DFT results

According to DFT (PBE), Ca2TiSnO6 [Pmm2, no. 25] has a calculated band gap of 2.7 eV.

At the HSEsol level, ZrSn2PtSe8 [C2/m] (on the lattice of ZrSn2PtS8) shows a calculated band gap of 0.3 eV.

At the DFT (PBE) level, Cs2MgH2F2 [I4/mmm] (+1.5% uniaxial strain along [001]) shows a calculated minimum direct band gap of 3.806 eV.

According to DFT-LDA, In2GaAlO6 [Cm, no. 8] has an a-axis length of 11.87 angstrom, a unit-cell parameter b of 3.133 angstrom, a cell parameter along the c axis of 5.933 angstrom, a mass density of 6.396 g/cc, an average nearest-neighbor distance ⟨dNN⟩ of 1.911 angstrom and an angle β between the conventional lattice vectors a and c of 96.23 °.